Calculated properties

Zn$_{2}$GaSn in I$\bar{4}$2d; r2SCAN; real part of the dielectric constant at a wavelength of 633 nm: 3.6; dielectric loss factor ε″ at 633 nm wavelength: 53
HfZrCuGe4 in Cmcm; r2SCAN; Cu–Ge nearest-neighbor distance: 2.45 angstrom; nearest-neighbour Ge–Ge distance: 2.60 angstrom; Hf–Ge nearest-neighbor distance: 2.76 angstrom; Zr–Ge nearest-neighbor distance: 2.81 angstrom